Simulation summary

According to r²SCAN+SOC, electrons in RbZn(HSeO3)2Br [P2/c] has a Seebeck coefficient at 600 K (doping 1e+18 per cm³) of -650 μV/K, a Seebeck coefficient at 600 K (doping 1e+19 per cm³) of -452 μV/K, a Seebeck coefficient at 600 K (doping 1e+20 per cm³) of -264 μV/K and a Seebeck coefficient at 600 K (doping 1e+21 per cm³) of -115 μV/K.

According to r²SCAN+SOC, negative charge carriers (e⁻) in intermetallic SrIrIn4 [Pmma, no. 51] (remark: The undoped crystal's own electrons and holes change the coefficient by 10 μV/K or more up to 10²¹ per cm³ at 300 K, up to 10²¹ at 600 K and up to 10²¹ at 900 K, and the second set's often at heavier doping and lower temperature too. Those values, of which some even have their sign reversed, hang on the overlap, and on giving electrons and holes the same relaxation time. HSE06 gives these bands no gap) has a Seebeck coefficient at 600 K (doping 1e+18 per cm³) of 3 μV/K, a Seebeck coefficient at 600 K (doping 1e+19 per cm³) of 3 μV/K, a Seebeck coefficient at 600 K (doping 1e+20 per cm³) of 4 μV/K and a Seebeck coefficient at 600 K (doping 1e+21 per cm³) of 6 μV/K.

According to r²SCAN+SOC, electrons in anti-CdCl2-type Cs2O [R-3m] has a Seebeck coefficient at 600 K (doping 1e+18 per cm³) of -460 μV/K, a Seebeck coefficient at 600 K (doping 1e+19 per cm³) of -266 μV/K and a Seebeck coefficient at 600 K (doping 1e+20 per cm³) of -102 μV/K.

At the r²SCAN+SOC level, negative charge carriers (e⁻) in trizinc diarsenate [P21/c, no. 14] shows a Seebeck coefficient at 600 K (doping 1e+18 per cm³) of -451 μV/K, a Seebeck coefficient at 600 K (doping 1e+19 per cm³) of -258 μV/K and a Seebeck coefficient at 600 K (doping 1e+20 per cm³) of -96 μV/K.

According to HSE06+SOC, negative charge carriers (e⁻) in gallium sesquitelluride [Imm2, no. 44] has a Seebeck coefficient at 600 K (doping 1e+18 per cm³) of -588 μV/K, a Seebeck coefficient at 600 K (doping 1e+19 per cm³) of -392 μV/K, a Seebeck coefficient at 600 K (doping 1e+20 per cm³) of -208 μV/K and a Seebeck coefficient at 600 K (doping 1e+21 per cm³) of -84 μV/K.

At the r²SCAN+SOC level, positive charge carriers (holes) in lanthanum scandium tantalum oxide (La2ScTaO7) [Imma, no. 74] shows a Seebeck coefficient at 600 K (doping 1e+18 per cm³) of 724 μV/K, a Seebeck coefficient at 600 K (doping 1e+19 per cm³) of 525 μV/K, a Seebeck coefficient at 600 K (doping 1e+20 per cm³) of 329 μV/K and a Seebeck coefficient at 600 K (doping 1e+21 per cm³) of 144 μV/K.

At the HSE06+SOC level, electrons in Ba3SiO5 [I4/mcm] shows a Seebeck coefficient at 600 K (doping 1e+18 per cm³) of -731 μV/K, a Seebeck coefficient at 600 K (doping 1e+19 per cm³) of -532 μV/K, a Seebeck coefficient at 600 K (doping 1e+20 per cm³) of -335 μV/K and a Seebeck coefficient at 600 K (doping 1e+21 per cm³) of -138 μV/K.

According to r²SCAN+SOC, positive charge carriers (holes) in GeOF2 [Pnna, no. 52] (remark: The holes are so heavy that they may hop rather than move in bands, which the calculation assumes) has a Seebeck coefficient at 600 K (doping 1e+18 per cm³) of 882 μV/K, a Seebeck coefficient at 600 K (doping 1e+19 per cm³) of 684 μV/K, a Seebeck coefficient at 600 K (doping 1e+20 per cm³) of 485 μV/K and a Seebeck coefficient at 600 K (doping 1e+21 per cm³) of 286 μV/K.

According to HSE06+SOC, negative charge carriers (e⁻) in Ruddlesden-Popper barium orthoplumbate has a Seebeck coefficient at 600 K (doping 1e+18 per cm³) of -476 μV/K, a Seebeck coefficient at 600 K (doping 1e+19 per cm³) of -281 μV/K and a Seebeck coefficient at 600 K (doping 1e+20 per cm³) of -114 μV/K.

According to r²SCAN+SOC, negative charge carriers (e⁻) in magnesium hafnium fluoride (MgHfF6) [R-3, no. 148] (remark: The electrons are so heavy that they may hop rather than move in bands, which the calculation assumes) has a Seebeck coefficient at 600 K (doping 1e+18 per cm³) of -917 μV/K, a Seebeck coefficient at 600 K (doping 1e+19 per cm³) of -719 μV/K, a Seebeck coefficient at 600 K (doping 1e+20 per cm³) of -520 μV/K and a Seebeck coefficient at 600 K (doping 1e+21 per cm³) of -322 μV/K.

At the HSE06+SOC level, negative charge carriers (e⁻) in barium zinc molybdenum oxide (Ba2ZnMoO6) [Fm-3m, no. 225] shows a Seebeck coefficient at 600 K (doping 1e+18 per cm³) of -734 μV/K, a Seebeck coefficient at 600 K (doping 1e+19 per cm³) of -536 μV/K, a Seebeck coefficient at 600 K (doping 1e+20 per cm³) of -339 μV/K and a Seebeck coefficient at 600 K (doping 1e+21 per cm³) of -154 μV/K.

According to HSE06+SOC, electrons in Cu2O [Fd-3m] has a Seebeck coefficient at 600 K (doping 1e+18 per cm³) of -584 μV/K, a Seebeck coefficient at 600 K (doping 1e+19 per cm³) of -386 μV/K, a Seebeck coefficient at 600 K (doping 1e+20 per cm³) of -197 μV/K and a Seebeck coefficient at 600 K (doping 1e+21 per cm³) of -59 μV/K.

According to r²SCAN+SOC, positive charge carriers (holes) in bismuth scandium sulfide (BiScS3) [R3c, no. 161] (remark: The undoped crystal's own electrons and holes change the coefficient by 10 μV/K or more up to 10¹⁸ per cm³ at 900 K, and the second set's often at heavier doping and lower temperature too. Those values hang on the gap, and on giving electrons and holes the same relaxation time. r2SCAN usually makes a gap too narrow. HSE06 gives these bands a gap of 1.61 eV) has a Seebeck coefficient at 600 K (doping 1e+18 per cm³) of 680 μV/K, a Seebeck coefficient at 600 K (doping 1e+19 per cm³) of 482 μV/K, a Seebeck coefficient at 600 K (doping 1e+20 per cm³) of 285 μV/K and a Seebeck coefficient at 600 K (doping 1e+21 per cm³) of 104 μV/K.

According to HSE06+SOC, negative charge carriers (e⁻) in barium silver telluride (Ba3Ag2Te4) [C2/m, no. 12] has a Seebeck coefficient at 600 K (doping 1e+18 per cm³) of -550 μV/K, a Seebeck coefficient at 600 K (doping 1e+19 per cm³) of -353 μV/K, a Seebeck coefficient at 600 K (doping 1e+20 per cm³) of -170 μV/K and a Seebeck coefficient at 600 K (doping 1e+21 per cm³) of -49 μV/K.

At the HSE06+SOC level, negative charge carriers (e⁻) in barium zirconium oxide (Ba4Zr3O10) [I4/mmm, no. 139] shows a Seebeck coefficient at 600 K (doping 1e+18 per cm³) of -552 μV/K, a Seebeck coefficient at 600 K (doping 1e+19 per cm³) of -354 μV/K, a Seebeck coefficient at 600 K (doping 1e+20 per cm³) of -166 μV/K and a Seebeck coefficient at 600 K (doping 1e+21 per cm³) of -75 μV/K.

At the HSE06+SOC level, negative charge carriers (e⁻) in lutetium bismuth oxide (LuBiO2) [R-3m, no. 166] shows a Seebeck coefficient at 600 K (doping 1e+18 per cm³) of -1 μV/K, a Seebeck coefficient at 600 K (doping 1e+19 per cm³) of -1 μV/K, a Seebeck coefficient at 600 K (doping 1e+20 per cm³) of -1 μV/K and a Seebeck coefficient at 600 K (doping 1e+21 per cm³) of -1 μV/K.